HSE06 (partly with r2SCAN force constants) + T-matrix and Boltzmann transport run on rhombohedral ZnInGaO4 in R3m, No. 160, Si at the Zn position, ordered structure, charge state +2, phonon-carrier scattering neglected, directionally averaged (remark: the same calculation in r2SCAN missed its lab check on dopants that give free carriers; the defect's scattering is probably a little low; the real, disordered material conducts heat much less well) finished: defect concentration at which κ_latt(300 K) is 50% below its defect-free value = 4.1e+20 cm⁻³
r2SCAN + T-matrix and Boltzmann transport run on zinc-blende Ge0.5Si0.5, Cr interstitial, ordered structure, charge state +1, 5 unpaired electrons, free-carrier scattering neglected (remark: this method missed its lab check on dopants that give free carriers; leaves out scattering by the defect's spin or reorientation; the real, disordered material conducts heat much less well) finished: defect concentration at which κ_latt(300 K) is 10% below its defect-free value = 5.6e+18 cm⁻³, defect concentration at which κ_latt(300 K) is 50% below its defect-free value = 8.6e+19 cm⁻³
PBEsol (partly with r2SCAN force constants) + T-matrix and Boltzmann transport run on 4H-SiC in P63mc, Fe on Si's site, 4H polytype, hexagonal (h) Si site, charge +2, 2 unpaired electrons, no free-carrier scattering, averaged over directions (remark: the same calculation in r2SCAN missed its lab check on dopants that give free carriers; the defect's scattering is probably a little low; leaves out scattering by the defect's spin or reorientation; from a small supercell, whose images affect the defect strongly; sensitive to a small gap between the defect's levels) finished: defect concentration at which κ_latt(300 K) is 10% below its defect-free value = 6.6e+18 cm⁻³, defect concentration at which κ_latt(300 K) is 50% below its defect-free value = 1.1e+20 cm⁻³
r2SCAN + T-matrix and Boltzmann transport run on C in Fd-3m, Te on C's site, charge +1, 1 unpaired electron, no free-carrier scattering (remark: this method missed its lab check on dopants that give free carriers; leaves out scattering by the defect's spin or reorientation) finished: defect concentration at which κ_latt(300 K) is 10% below its defect-free value = 8.1e+17 cm⁻³, defect concentration at which κ_latt(300 K) is 50% below its defect-free value = 1.2e+19 cm⁻³